Calculations on Ni diffusing interstitially in monoclinic HfO2 (P2_1/c) (path: the lowest for long-range travel within one plane, charge 0) with DFT (r2SCAN) (remark: not checked against measurements) yield a minimum eigenvalue of ΔPij = Pij(saddle) − ⟨Pij(ground state)⟩, averaged over orientations, P being the elastic dipole tensor (positive for expansion) of 0.5 eV, a middle principal value of the elastic dipole difference between the transition state and the orientational average of the ground state, positive for expansion of 14.3 eV and a ΔP_max, largest principal elastic dipole of the transition state after subtracting the orientation-averaged ground-state dipole (positive for dilatation of the crystal) of 14.9 eV.